Simulation summary

the samarium cobalt chloride Sm2Co2Cl [R-3m, #166] was studied in DFT-r2SCAN (remark: 4f levels left out), where its computed bandgap energy equals 0.0 eV.
Rb16K7CrRh8Cl48 [P1] was studied in HSEsol (remark: the magnetic order is undecided), where its largest atomic magnetic moment equals 3.39 μ_B, its spontaneous magnetization equals 0.01 T and its energy gain of the FM state over the most stable alternative spin configuration equals -3 meV per magnetic atom.
Cu2MgSnTe4 [I-42m] was studied in DFT-HSE06, where its computed lowest direct bandgap equals 0.93 eV and its computed energy gap including spin-orbit interaction equals 0.71 eV.
Within DFT-PBEsol, a neutral O-site vacancy in monoclinic zinc tungsten oxide (under oxygen-rich conditions) is found to have a formation energy of 4.9 eV.